Simulation summary

According to r²SCAN+rVV10, one Ne atom in a-GeS₂ (at the migration bottleneck of one glass model, centred 2.5 Å from the nearest atom before gas insertion, tightest contact 2.80 Å from guest Ne to host S) (remark: a learned potential made the glass; the top is approximate, as no saddle converged) has a jump length across the barrier of 3.8 angstrom, a maximum net displacement of a glass atom in the jump over the barrier of 0.4 angstrom, an activation energy for that single hop out of the shallower well (coarser computational settings) of 0.14 eV and a saddle-point energy of that single hop relative to its lower-energy endpoint (lower-precision settings) of 0.36 eV.
At the PBE0-D3(BJ) on r²SCAN+rVV10 geometries level, the reaction Zn-O + CH3OH → Zn-OCH3 + H-O of one molecule with one Zn-O bond in a-Zn₂SiO₄ (for one 3.34 Å bond chosen for a low-energy transition state, attacked Zn bonded to 3 O, leaving O bonded to 1 Si and 2 Zn at 65°, 113° and 139° to that bond) (remark: a learned potential made the glass) shows a computed band gap at Γ of the host cell before the molecule is added of 4.80 eV.
According to r2SCAN meta-GGA, La at an Ru site in a-Ru₅₀Zr₅₀ (unweighted average over sites) (remark: a learned potential made the glass) has a Bader charge on the La atom of 0.62 e, an atoms-in-molecules (AIM) volume of La of 21.5 Å3, a local magnetic moment of La of 0 Bohr magnetons and a distance between La and the closest atom of 2.50 angstrom.
According to r2SCAN meta-GGA, Cr solute atom at an Hf lattice site near the I2 SF on (0001) of Hf (P6₃/mmc, hexagonal) (remark: not checked against measurements) has a segregation energy at the site closest to the fault plane (negative = bound) of -0.072 eV and a ΔE_seg (most favorable site near the fault, negative = segregation favored) of -0.135 eV.
At the binary-encounter-Bethe (BEB) theory on Hartree-Fock orbitals with an ωB97M-V threshold level, gaseous Si(OH)3(OEt) (name: ethoxytrihydroxysilane) (remark: this method missed its lab check) shows a maximum total ionisation cross section by electron impact of 13.9 Å².
According to PBEsol on HSE06 geometries, a pair made of a Ca-for-Al substitution and a Hf-for-Al substitution in corundum (Al₂O₃) (charge -1, spin 1/2, about C3 symmetry, nucleus: O with 3 Al at 1.83 to 1.97 Å and 1 Hf at 2.06 Å, 2.06 Å from the atom with the most spin, mean of 3 alike) has an isotropic hyperfine interaction with the oxygen-17 nucleus of 0.71 MHz, an anisotropic ¹⁷O hyperfine coupling constant b (A∥ = a + 2b) of -2.72 MHz, a nuclear quadrupole coupling constant of ¹⁷O of 2.48 MHz and an atomic spin population (Voronoi partitioning) of 0.040 electrons.
According to r²SCAN-D4/SMD//B3LYP-D4 with no outer waters and a literature proton hydration energy, the deprotonation of [Ce(HO₂)₂(H₂O)₅]²⁺ in water to give [Ce(HO₂)(O₂)(H₂O)₅]⁺ and H⁺ (ligand, in any protonation state: peroxide) (remark: the same calculation in ωB97M-V/SMD missed its lab check; the method's mean absolute error on like measurements is 4.0 log units) has a −log K_a at 25 °C of -2.5.
At the r²SCAN+rVV10//rev-vdW-DF2 level, SiH₃SiH₂ adsorbed at Co/Si-terminated CoSi(100) with 1.3 nm⁻² of pre-adsorbed iPr-amd (1.56 nm² cell, iPr-amd: N,N'-diisopropylacetamidinate) (remark: the same calculation in rev-vdW-DF2 missed its lab check on clean surfaces; the slab's lower magnetic state isn't used) shows a formation energy ΔE_f with respect to gaseous SiH₄ and H₂ of -2.90 eV.
At the HSE06 hybrid DFT level, Zr on Cd's site in zinc-blende CdTe (F-43m) shows a luminescence band width at room temperature for capture of a hole by the defect with charge +1 of 0.28 eV.
According to r²SCAN+rVV10 on rescaled r²SCAN geometries, a P interstitial defect in Ni₃Al (Pm3̄m, cubic) (most stable position, P coordination: 6 Ni, P source: P2(g)) (remark: not checked against measurements; run without spin, though r2SCAN would give the crystal moments) has a solution energy E_sol excluding zero-point energy of -0.65 eV and a ΔE_sol (with r2SCAN ZPE correction) of -0.58 eV.
According to DFT (PBEsol), wurtzite AlN doped with 8.33% Y on the cation sites ((0001) film, -1% biaxial strain, one Al₄₄Y₄N₄₈ SQS, lowest-barrier unconstrained switching path found, 48 f.u.) (remark: not checked against measurements) has an energy barrier to polarisation reversal, ΔE_b of 73.9 meV per formula unit.
At the r²SCAN+rVV10 level, a shorted capacitor of wurtzite Al0.67Sc0.33N (0001) between Ti-ended TiN(111) electrodes (8 cation planes thick, ordered alloy with zigzag chains of the rarer cation, rock-salt TiN strained to fit the film, abrupt single-domain model, with 1/3 H added for each outermost cation at its top interface, polarized toward the top interface) (remark: the same calculation in HSE06 missed its lab check; the electrode is strained by up to 5.6%) shows a Schottky barrier for electrons Φ_Bn (P away from the contact) of 0.71 eV, a Φ_n (P pointing toward the interface) of 1.46 eV, a Schottky barrier for holes Φ_Bp (P away from the contact) of 2.66 eV and a p-type Schottky barrier with polarisation pointing towards the interface of 1.91 eV.
According to r²SCAN on r²SCAN+rVV10 geometries, a Ta atom (in C8H24N4Ta; bonded to 4 N, and to 2 O of the surface) of the adsorbed product of the step O-H* + Ta(NMe2)5 → O-Ta(NMe2)4* + HNMe2 on hydroxylated h-La₂O₃(0001) with 10.0 OH nm⁻² (areal coverage of 0.83 per square nanometer) (remark: one of several forms of this termination; the surface is metastable, as it has a lower form; the product may have lower forms; a little less sure, as it converged slowly) has a QTAIM charge of Ta in the presence of the core hole, including the hole's charge of 2.45 e and a number of electrons gained by the adsorbate on core-hole formation from Bader analysis, which overestimates the charge transfer of 0.36.
According to HSE06 on r²SCAN geometries, an O atom (bonded to 2 Ga and 1 Zn; 3.50 Å from the defect) at an O vacancy holding two H (charge +2; as one H on metal and a hydroxyl; the missing O was bonded to 1 Ga and 3 Zn; nearest metals Zn at 1.8 Å, Zn at 1.9 Å, Ga at 2.2 Å, Zn at 2.9 Å and Ga at 3.3 Å) in amorphous In-Ga-Zn oxide (In:Ga:Zn = 1:3:2) (remark: such values missed their lab check; a learned potential made the glass) has a ¹⁷O quadrupolar coupling constant C_Q of -4.32 MHz.
According to transition-state theory on r²SCAN+rVV10 with PBEsol's prefactor, the isolated Co adatom on Pd(111) at an A step (square microfacet) (remark: this method missed its lab check on barriers; the adatom is metastable, as it's lower once it enters or rearranges the surface; the slab's magnetism may be an artefact) has a Γ_hop per path for step descent at 25 °C of 1700 s⁻¹, a Γ_hop per path for step descent at 100 °C of 120000 s⁻¹, a Γ_hop per path for step descent at 250 °C of 1.6e+07 s⁻¹ and a Γ_hop per path for step descent at 400 °C of 2.4e+08 s⁻¹.
According to LAK on r²SCAN geometries, a Zn atom (bonded to 4 O; 3.51 Å from the defect) at an O vacancy (charge 0; the missing O was bonded to 2 Ga and 1 Zn; nearest metals Ga at 1.2 Å, Ga at 1.7 Å, Zn at 2.7 Å, Ga at 3.1 Å and Zn at 3.3 Å) in a-GaZnO (Ga:Zn = 1:1) (remark: such values missed their lab check; a learned potential made the glass) has a QCC C_Q for Zn-67 of 17.8 MHz.